Simulation summary

crystal	space group	theory	remark	me* [m_0]
Mg2LaTaO6	R-3	HSE06	doubtful: two programs disagree under PBEsol	1.30
CaCdPH	R-3m	HSE06	-	0.46